First-principles data

1. K2CaSnO4 (potassium calcium tin oxide) (space group P2/m, No. 10), F incorporated on the O sublattice (F_{O}) (next to 1 Ca and 2 Sn), 1 in every 16 substituted: r2SCAN+D3(BJ) substitution energy 0.11 eV
2. (100) Cs2AsF5 surface (space group I4mm, No. 107), d_slab = 16.5 Å: r2SCAN average nearest-neighbor distance ⟨d_NN⟩ 2.194 Å, geometric slab thickness excluding atomic radii 15.80 Å, minimum distance between any two atoms 1.783 Å
3. InAu2Sb (indium gold antimonide) (space group Pmmn, No. 59), (100) facet, d_slab = 6.6 Å: MACE-MPA-0 (machine-learned potential) surface energy 0.55 J m-2
4. reidite (ZrSiO4), Cu incorporated on the Si sublattice (Cu_{Si}), 1 in every 4 substituted: HSE06 calculated max. energy gap near E_F 4.165 eV, calculated gap between the highest occupied and lowest unoccupied levels 1.288 eV, total spin moment m_s of the cell 1 μB, largest local magnetic moment (spin contribution) 0.285 μB; vs expt.: undoped ZrSiO4 (body-centred tetragonal, I41/amd): band gap = 6.5 eV (approximate experimental value)
5. Nb2VMo (space group Fm-3m), neutral Mo-on-V antisite, 32-atom cell: r2SCAN N(E) within ~0.4 eV of E_F 1.136 states/eV per atom
6. HgBr2 (mercury bromide) (space group P-3m1, No. 164), neutral Cu interstitial (Cu_{i}), supercell of 27 atoms, under bromine-rich conditions: rev-vdW-DF2 E_f 0.83 eV
7. B2 GaCo (space group Pm-3m, No. 221), Cd incorporated on the Ga sublattice (Cd_{Ga}), 1 in every 16 substituted: PBEsol N(E) within ~0.4 eV of E_F 0.591 states/eV per atom
8. intermetallic WRh3 (space group C2/m, No. 12), neutral N interstitial (N_{i}), supercell of 32 atoms, under rhodium-rich conditions: PET-OMat-S (machine-learned potential) E_f 0.91 eV
9. ordered CaAl0.25Ga0.75AsO (space group Cm, No. 8): MACE-MPA-0+D3(BJ) (machine-learned potential) atomic volume 18.5 Å3/atom
10. CaRhFeAs2 (calcium rhodium iron arsenide) (space group F222, No. 22): SevenNet-l3i5 (machine-learned potential) atomic volume 17.5 Å3/atom
11. BaNiGe2 (barium nickel germanide) (space group R-3m, No. 166), (11-20) facet, d_slab = 8.1 Å: r2SCAN+rVV10 N(E) within ~0.2 eV of E_F 0.628 states/eV per atom
12. ZrSe3 (zirconium selenide) (space group P21/m, No. 11), Pt incorporated on the Zr sublattice (Pt_{Zr}), 25% Pt doping: HSE06 calculated max. energy gap near E_F 0.358 eV, calculated gap between the highest occupied and lowest unoccupied levels 0.358 eV; vs expt.: undoped ZrSe3 (ZrSe3 type, P21/m): optical gap = 1.25 eV
13. BiTeS (space group C2/m, No. 12): vdW-DF3-opt2 (remark: doubtful: it includes the strain energy of another functional's geometry) E_f -0.28 eV atom⁻¹
14. GdSnO (space group P4/nmm), Cl substituting for O, 1 in 8: PBEsol a 4.005 Å, unit-cell edge length c 7.826 Å, mean distance between the dopant and its 4 nearest neighbours 2.549 Å, volumetric strain based on volume per atom 3.292 %
15. Cu2ZnSnO4 (copper zinc tin oxide) (space group C2/m, No. 12), Ga incorporated on the Zn sublattice (Ga_{Zn}), 1 in every 4 substituted: HSE06 substitution energy 0.45 eV
16. intermetallic Ni3CuAl6 (space group P3m1, No. 156), Au incorporated on the Cu sublattice (Au_{Cu}), 1 in every 4 substituted: HSE12s N(E) within ~0.4 eV of E_F 0.180 states/eV per atom
17. intermetallic Pt10LiPdAg4 (space group Cmmm, No. 65): PBEsol (remark: doubtful: it relaxed to a cell whose proportions differ from the given one's by over 8%) atomic volume 15.1 Å3/atom
18. BeHgZn2Te4 (beryllium mercury zinc telluride) (space group I-4, No. 82), In incorporated on the Zn sublattice (In_{Zn}) (site 2 of 2), 1 in every 10 substituted: HSE06 calculated max. energy gap near E_F 1.668 eV, calculated gap between the highest occupied and lowest unoccupied levels 0.000 eV
19. In2Se5 (space group I4/m): r2SCAN50 calculated max. energy gap near E_F 4.138 eV, calculated gap between the highest occupied and lowest unoccupied levels 4.138 eV
20. intermetallic TaWMo2 (space group P4/mmm, No. 123): r2SCAN+SOC N(E) within ~0.4 eV of E_F 0.452 states/eV per atom
21. (001) intermetallic NbW2Mo8 surface (space group C2/m, No. 12), d_slab = 11.9 Å: HSE06 calculated bandgap energy 0.00 eV
22. ordered K0.5Rb0.5Cl2F (space group P4/mmm, No. 123): r2SCAN electron band mass 0.56 m0
23. (100) ordered In0.6Al0.4Sb surface (space group Imm2, No. 44), d_slab = 9.0 Å: TASK IP 4.91 eV
24. intermetallic Pt3Ni2CuAl6 (space group P2/m, No. 10), Fe incorporated on the Ni sublattice (Fe_{Ni}), 1 in every 4 substituted: PBEsol substitution energy 0.53 eV
25. intermetallic Ta2Pd (space group P4/nmm, No. 129): r2SCAN E_f -0.27 eV atom⁻¹
26. KNaPH (space group P3m1): r2SCAN atomic volume 23.1 Å3/atom
27. intermetallic Sr2Pt4Zn3In (space group P-4m2, No. 115), neutral In-on-Sr antisite (In_{Sr}), 30 atoms per supercell: r2SCAN+SOC N(E) within ~0.4 eV of E_F 0.337 states/eV per atom
28. intermetallic Ag8Cu (space group P-3m1, No. 164), neutral Cu interstitial (Cu_{i}), supercell of 36 atoms, under silver-rich conditions: PET-OMat-S (machine-learned potential) E_f 0.89 eV
29. Sn2In3Pd2AgCu4 (space group Cm, No. 8): HSE06 (remark: doubtful: it includes the strain energy of another functional's geometry) ΔE_mix vs. R3m Cu4Ag3In3Sn2 and R3m Cu4Pd3In3Sn2 -7.740 meV per atom
30. Lu4Rh7Ge6 (lutetium rhodium germanide) (space group Im-3m, No. 229), neutral Rh interstitial (Rh_{i}), 34 atoms per supercell: r2SCAN (remark: doubtful: the result may have an error that comes from the set-up or the analysis) largest atomic shift in the host crystal 3.230 Å
31. Ga4In2Te5Se, 2D form: HSEsol (remark: doubtful) IP 5.58 eV
32. LiPrO2 (lithium praseodymium oxide) (space group P21/c, No. 14): PBEsol magnetic moment 0.50 μB/atom